Simulation summary

With r2SCAN+rVV10, we obtain for Cs2BeCl4 (Pnma) a formation energy of -2.19 eV/atom.
With r2SCAN meta-GGA, we obtain for Co3 Mn1 Te4 (No. 215) a mean phonon frequency (Co) of 161 cm-1, a mean phonon frequency (Mn) of 173 cm-1 and a mean phonon frequency (Te) of 107 cm-1.
With r2SCAN+U and HSE06, we obtain for Al1 Cr1 O6 Sb1 (No. 102) a static dielectric constant of 18.0.
Calculations on n-type carriers in Cu1 Sc1 Se3 Sr1 (No. 11) with HSE06 with spin–orbit coupling yield a highest power factor over relaxation time (300 K) of 6.9 ×10¹⁰ W/(m K² s), a highest power factor over relaxation time (600 K) of 13 ×10¹⁰ W/(m K² s) and a highest power factor over relaxation time (900 K) of 19 ×10¹⁰ W/(m K² s).
Calculations on Hg1 Ho2 O4 (No. 12) with r2SCAN meta-GGA yield a nearest neighbours (Hg–O) of 1.99 Å and a nearest neighbours (Ho–O) of 2.20 Å.
With r2SCAN with spin–orbit coupling, we obtain for free holes in Br3 Cu2 Rb1 (No. 63) (remark: The holes are so heavy that they may hop rather than move in bands, which the calculation assumes) a Seebeck coefficient at 900 K (doping 1e+18 per cm³) of 876 μV/K, a Seebeck coefficient at 900 K (doping 1e+19 per cm³) of 677 μV/K, a Seebeck coefficient at 900 K (doping 1e+20 per cm³) of 479 μV/K and a Seebeck coefficient at 900 K (doping 1e+21 per cm³) of 282 μV/K.
Calculations on Cu1 Na1 Te1 (No. 129) with r2SCAN with spin–orbit coupling yield a undoped conductivity over relaxation time (a, 600 K) of 9.6e-05 ×10¹⁸ per Ω m s, a undoped conductivity over relaxation time (a, 900 K) of 0.0063 ×10¹⁸ per Ω m s, a undoped conductivity over relaxation time (c, 600 K) of 7.9e-05 ×10¹⁸ per Ω m s and a undoped conductivity over relaxation time (c, 900 K) of 0.0051 ×10¹⁸ per Ω m s.
Calculations on Ca2 Mo1 N3 (No. 2) (at 600 K) with r2SCAN meta-GGA yield a frequency below which heat is carried in 100 nm grains (50%) of 80 cm-1 and a frequency below which heat is carried in 100 nm grains (90%) of 376 cm-1.
With r2SCAN+rVV10, we obtain for Ag1 In1 Mg2 Te4 (No. 121) (at 300 K) a cubic forces at classical thermal displacements percent of harmonic of 23, a four phonon percent of heat carrying phonons scattering of 28 and a tunnelling percent of conductivity of 3.
Calculations on free holes in Al2 S3 (No. 167) with HSE06 with spin–orbit coupling yield a Seebeck coefficient at 900 K (doping 1e+18 per cm³) of 759 μV/K, a Seebeck coefficient at 900 K (doping 1e+19 per cm³) of 561 μV/K, a Seebeck coefficient at 900 K (doping 1e+20 per cm³) of 364 μV/K and a Seebeck coefficient at 900 K (doping 1e+21 per cm³) of 181 μV/K.
Calculations on Ba2Sr2P2O (I4/mmm) with r2SCAN+rVV10 yield a rms displacement along one axis at 298 K (Ba) of 0.122 Å, a rms displacement along one axis at 298 K (Sr) of 0.112 Å, a rms displacement along one axis at 298 K (P) of 0.103 Å and a rms displacement along one axis at 298 K (O) of 0.110 Å.
Calculations on Cl1 N1 Th1 (No. 129) (at 600 K) with r2SCAN meta-GGA yield a cubic forces at classical thermal displacements percent of harmonic of 16, a four phonon percent of heat carrying phonons scattering of 16 and a tunnelling percent of conductivity of 5.
With r2SCAN meta-GGA, we obtain for Al1 O3 Sc1 (No. 148) an isochoric specific heat at 298 K of 0.734 J/(g K).
With r2SCAN meta-GGA, we obtain for Ba3CaSb2O9 (P-3m1) an electronic permittivity of 4.08, an ionic permittivity of 18.7, a refractive index of 2.02, a birefringence of 0.003, a reflectance below the gap of 0.114 and an electronic polarisability of 26.5 Å³ per formula unit.
With r2SCAN meta-GGA, we obtain for Al1 O5 Sc1 Sr2 (No. 46) an energy above hull of 0.0 meV/atom, a cohesive energy of 6.23 eV/atom and a density of 4.39 g/cm³.
Calculations on As1 Ge1 P1 Zn1 (No. 160) (at 600 K) with r2SCAN meta-GGA yield a cubic forces at classical thermal displacements percent of harmonic of 23, a four phonon percent of heat carrying phonons scattering of 20 and a tunnelling percent of conductivity of 1.